orthorhombic Ga₃SbNAs₃ [Pmm2]
functional: rev-vdW-DF2
E_f: 0.07 eV/atom

ScZn4Al [F-43m]
functional: OFR2
E_f: -0.12 eV/atom